Within DFT (PBEsol), ordered Ba0.5Ca0.5ZrO3 [I-42m] is found to have a harmonic average of the effective mass of holes over crystal directions of 1.276 m_0 and an energy of mixing ΔE_mix (reference states: BaZrO3 and CaZrO3, both in space group I4/mcm) of 11.43 meV atom⁻¹.

ordered Na1.5Li0.5CO3 [Cm] was studied in r2SCAN meta-GGA (remark: doubtful), where its harmonic average of the effective mass of holes over crystal directions equals 2.994 m_0.

A sheet of Hf3ZrS8 [P-3m1] (2 layers) was studied in PBE+D3(BJ), where its harmonic average of the effective mass of holes over crystal directions equals 0.258 m_0.

ordered Al0.5Ga0.5P0.75As0.25 [Amm2] was studied in DFT (PBEsol), where its harmonic average of the effective mass of holes over crystal directions equals 0.230 m_0, its VRH shear modulus G equals 46.96 GPa, its isotropic Young's modulus in the Voigt–Reuss–Hill (VRH) scheme equals 118.3 GPa, its Voigt-Reuss-Hill Poisson ratio ν_VRH equals 0.259, its calculated Vickers hardness (empirical relation) equals 7.091 GPa and its longitudinal wave velocity of the polycrystalline aggregate equals 6.344 km/s.

Within GLLB-SC, CdZn5S4Te2 [Cm] (remark: doubtful) is found to have a harmonic average of the effective mass of holes over crystal directions of 0.569 m_0.

Within PW91, Ba4F4BrClI2 [I4mm] (remark: doubtful) is found to have a harmonic average of the effective mass of holes over crystal directions of 1.158 m_0.

Within DFT (PBE), Ba3Ta2O8 [R-3m] (remark: doubtful) is found to have a harmonic average of the effective mass of holes over crystal directions of 2.551 m_0.

Within DFT (PBE), niobium pentoxide (Nb2O5) [Pbam] (remark: doubtful) is found to have a harmonic average of the effective mass of holes over crystal directions of 4.870 m_0.

Within DFT (PBE), CdInAlO4 [R3m] is found to have a harmonic average of the effective mass of holes over crystal directions of 2.687 m_0.

SnSSe [P3m1] was studied in DFT-LDA, where its harmonic average of the effective mass of holes over crystal directions equals 0.646 m_0.

PbCdTeSO6 [Pm] was studied in DFT (PBE), where its harmonic average of the effective mass of holes over crystal directions equals 1.265 m_0.

BiGaO3 [R32] was studied in DFT (PBE), where its harmonic average of the effective mass of holes over crystal directions equals 1.222 m_0, its ω_max(Γ) of the simulation cell equals 543.6 1/cm, its VRH shear modulus G equals 47.19 GPa, its isotropic Young's modulus in the Voigt–Reuss–Hill (VRH) scheme equals 127.4 GPa, its elastic stiffness c11 equals 238.3 GPa and its elastic stiffness c12 equals 119.9 GPa.